Calculated properties

Compound	Space group	Functional	Magnetic moment [μB per atom]
monoclinic Cu2ZnSiSe2S2	Pc	r²SCAN	0.00
orthorhombic scandium(III) selenide (Sc2Se3)	Pnma	r2SCAN+rVV10	0.00